Calculated properties

compound & case & theory & remark & segregation energy from a substitutional site in bulk MoSi2 (negative if bound) [eV] \\
\hline
W substituting for Si at the (114)[1-10] symmetric tilt grain boundary in C11b MoSi2 & substituting for Si 2.6 Å from the boundary plane, one solute atom per 0.81 nm² & r2SCAN meta-GGA & not checked against measurements & -0.89 \\
B substituting for Si at the coincidence interface of tetragonal MoSi$_{2}$(110) with TiN(001) & solute substitution for Si at a distance of 0.2 Å from the interface plane, one solute per 1.06 nm², 6:12 surface-cell coincidence, 1.7° rotation, strain on TiN 2.7% and -3.8% & r2SCAN meta-GGA & not checked against measurements; an idealized interface, with no sites tried inside the TiN; the solute relaxes over 1 Å off that site & -0.39 \\
Cl replacing Si at the coincidence heterointerface of the tetragonal polymorph of MoSi$_{2}$, (110) face, and the N-terminated (0001) face of WC-prototype TaN & solute substitution for Si at a distance of 1.0 Å from the interface plane, one solute per 0.71 nm², 4:9 surface-cell coincidence, 0.1° rotation, strain on TaN 2.8% and 2.5% & r2SCAN meta-GGA & not checked against measurements; an idealized interface, with no sites tried inside the TaN; the solute relaxes over 1 Å off that site & -2.18 \\